Computed values

compound & space group & theory & reflectance (450 nm) [%] & reflectance (550 nm) [%] & reflectance (633 nm) [%] & reflectance (650 nm) [%] \\
\hline
In1 Sc6 Zn5 & #71 & r²SCAN & 47 & 49 & 53 & 53 \\
Sn2 Y1 Zn2 & #63 & r²SCAN & 66 & 63 & 62 & 62 \\
Ba3Mg4In2 & C2/m & r²SCAN & 51 & 48 & 55 & 56 \\
Au1 B4 Pd12 & #204 & r²SCAN & 46 & 57 & 58 & 57 \\
Ba2IrAuZn6 & Fm-3m & r²SCAN & 50 & 44 & 41 & 41 \\
LaNiZn3 & Cmcm & r²SCAN & 60 & 57 & 59 & 60 \\
Au4 Bi1 Sr2 Zn3 & #115 & r²SCAN & 69 & 70 & 69 & 69 \\
SrPd2Cu3 & P6/mmm & r²SCAN & 46 & 50 & 56 & 56 \\